Calculated properties

According to transition-state theory on optB88-vdW//r2SCAN+rVV10, (cyclopentadienyl)tris(dimethylamido)zirconium adsorbed on a full inhibitor layer of aniline (bound by aniline → C6H6N* + ½ H2; 2.0 per nm²) on clean (110) facet of W (1.48 nm² cell, gas at 10 Pa) (remark: not checked against measurements; its electronic state is in doubt; with estimated vibrations) has a log10 of the equilibrium fractional coverage by the intact molecule, ignoring reactions (250 °C) of -4.1.
At the harmonic transition-state theory on RPBE//rev-vdW-DF2 level, the reaction Ir(cod)* → Ir(cyclo[CH2CH2CHCHCH2CHCHCH])* + H* on Al/Ir-terminated IrAl(110) (cod: 1,5-cyclooctadiene) shows a log10 of the forward rate constant in s⁻¹ (200 °C) of 0.5, a log10 of the forward rate constant in s⁻¹ (300 °C) of 2.6, a log10 of the forward rate constant in s⁻¹ (400 °C) of 4.1 and a log10 of the backward rate constant in s⁻¹ (300 °C, per site at unit coverages) of 3.3.
According to hybrid DFT (HSE06), C in an interstitial position in monoclinic HfO2 (P21/c, #14) (charge +3, spin 1/2, about C1 symmetry, nucleus: O with 1 C at 1.35 Å and 3 Hf at 2.23 to 2.41 Å, 1.35 Å from the atom with the most spin) (remark: this charge is never the stable one) has a net p spin on the atom (in its PAW sphere) of 0.065 electrons.
According to DFT (LDA), perovskite KNbO3 ((001) film at -1% biaxial strain, space group P4mm, pseudocubic axes a ≤ b) (remark: not checked against measurements; functionals give different space groups) has a mean polar displacement of Nb along a of 0.000 Å, a mean polar displacement of Nb along b of 0.000 Å and a mean polar displacement of Nb along c of 0.143 Å.
According to HSE06 ΔSCF on r2SCAN geometries, a Zn atom (with a share of the trapped electrons; neighbours O at 1.93, 2.00 and 2.08 Å; nearest metal In at 2.52 Å; 1.8 Å from the defect) at an O vacancy holding one H (charge -1; as H on metal; the missing O was bonded to 1 In, 1 Ga and 1 Zn; nearest metals Zn at 1.8 Å, In at 1.8 Å, In at 2.8 Å, In at 2.9 Å and Ga at 3.1 Å) in amorphous In-Ga-Zn oxide (In:Ga:Zn = 4:2:3) (remark: not checked against measurements; a learned potential made the glass; metals trap two of the electrons, and in HSE06 such forms are almost never as stable as charge +1; without the cell's charged background, about 0.2 eV higher per unit of positive charge) has a core-level Zn 2p binding-energy shift (relative to its element's mean in the defect-free film) of -0.18 eV.
At the DFT (r2SCAN) level, a substitutional Ga impurity at the Si site in zircon-type HfSiO4 shows a unpaired electrons (charge 0) of 1, a unpaired electrons (charge -1) of 0.0 and a unpaired electrons (charge -3) of 0.0.
At the DD-RSH-CAM level, W in an interstitial position in tetragonal PbTiO3 (P4mm, #99) (remark: a lower state may be missing; spin-orbit coupling matters here, and is left out; less sure for a partly filled d or f shell; the guest may have taken a host atom's site; this method missed its lab check) shows a transition level above valence band (+5/+3) of 2.09 eV and a transition level below conduction band (+5/+3) of 1.79 eV.
At the HISS level, O vacancy with added N near the amorphous Al2O3/amorphous InGa3Zn2O8 interface (0.3 Å into the amorphous InGa3Zn2O8 from interface 1) (remark: one site in one model; a nearby site is lower; a lower state of another sort isn't counted; includes a wider rearrangement of the stack; the same calculation in HSE06 missed its lab check) shows a transition level above valence band of amorphous InGa3Zn2O8 (+4/+3) of 1.86 eV and a transition level above valence band of amorphous InGa3Zn2O8 (+3/+2) of 2.27 eV.
According to DFT (r2SCAN), the Cu-S complex (substitutional Cu and off-center substitutional S on two Al sites) in Al (Fm-3m, #225) (108-site supercell, 3.11 Å apart, on lattice sites 2.82 Å apart, sharing no host neighbours, S beside 3 Al) has a change in the relaxation volume on pairing of 1.4 Å³, a largest displacement of a host atom of 0.13 Å, a Bader charge of Cu of -1.00 e, a shortest Cu-Al distance of 2.59 Å, a displacement of Cu off the lattice site of 0.27 Å and a Bader charge of S of -1.76 e.
At the B2GP-PLYP-D3(BJ)//ωB97X-D3(BJ) level, gaseous HfH2Cl (name: chlorodihydridohafnium) (remark: not checked against measurements) shows a vertical ionization energy of 7.91 eV, an adiabatic ionization energy of 7.40 eV, a vertical electron affinity of 0.72 eV, an adiabatic electron affinity of 0.70 eV and an anion vertical detachment energy of 1.03 eV.
At the r2SCAN ΔSCF on r2SCAN+rVV10 geometries level, a surface Si atom (bonded to 4 Ni and Si, and to O of the adsorbate; level with the adsorbate-free surface's top heavy atom) beside reacted MoOCl4 (split into Cl3MoO (on Ni and Si) and Cl (on Si)) on clean NiSi(010) (Pnma setting, b the shortest axis) (coverage 0.89 per nm²) (remark: its lab check passed, but had no case like this; the thin slab distorts; the surface is metastable, as it has a lower form; other products may be lower) shows a core-level Si 2p3/2 binding energy (from the Fermi level, calibrated to one measured line) of 99.81 eV, a core-level Si 2p3/2 binding-energy shift (relative to the substrate's own line) of 0.24 eV, an initial-state part of the Si 2p3/2 shift (relative to the substrate's own line) of 0.03 eV and a final-state (screening) part of the Si 2p3/2 shift (relative to the substrate's own line) of 0.21 eV.
At the rev-vdW-DF2 level, the band of the symmetric N-H stretch of hydrogen-bonded NH2 bonded to Si (6 modes per cell) on β-Si3N4(10-10) with 4.5 NH2 and 4.5 NH per nm² (1.3 nm² cell) (remark: not checked against measurements) shows an infrared intensity (per cell, field normal to the surface) of 14 km/mol.
At the LAK on r2SCAN geometries level, an H atom (neighbours Ga at 1.61 Å (which has 3 O), In at 2.09 Å (5 O); nearest O at 2.68 and 2.69 Å) at an O vacancy holding one H (charge +1; as H on metal; the missing O was bonded to 1 In and 2 Ga; nearest metals Ga at 1.7 Å, In at 2.0 Å, Ga at 2.8 Å, Ga at 2.9 Å and Ga at 3.3 Å) in amorphous In-Ga-Zn-O (In:Ga:Zn = 2:3:1) (remark: such values missed their lab check, which had only other elements; a learned potential made the glass) shows a quadrupole coupling C_Q of ²H of 0.076 MHz and a field-gradient asymmetry η of 0.22.
According to RPBE ΔSCF on r2SCAN+rVV10 geometries, a Br atom (bonded to 3 Rh of the surface; one of 3 alike) of reacted SiBr4 (split into BrSi (on Rh) and 3 × Br (on Rh)) on bare Rh(111) (coverage 1.01 per nm²) (remark: not checked against measurements; other products may be lower) has a core-level Br 3d5/2 binding-energy shift (relative to Br bonded to Si in gaseous SiBr4, after adding the adsorbate-free surface's work function) of -2.34 eV.
According to r2SCAN ΔSCF, a Ga self-interstitial in monoclinic Ga2O3 (charge +1, atom: O with 4 Ga at 1.93 to 2.12 Å, 2.0 Å from the defect) (remark: such values missed their lab check) has a core-level O 1s binding-energy shift (relative to the same site in the perfect crystal) of 0.89 eV, a core-level O 1s binding-energy shift (relative to the mean over O's sites in the perfect crystal) of 0.66 eV, an initial-state part of the O 1s shift (relative to the same site in the perfect crystal) of 1.20 eV and a final-state (screening) part of the O 1s shift (relative to the same site in the perfect crystal) of -0.31 eV.
According to DFT (r2SCAN), wz-AlN:Zn,Si with 8.33% Zn and 8.33% Si as percentages of all cation sites ((0001) film at -2% biaxial strain, one quasi-random Al40Zn4Si4N48 cell) (remark: not checked against measurements) has a static permittivity perpendicular to c (at fixed strain) of 7.83 and a static permittivity along c (at fixed strain) of 9.25.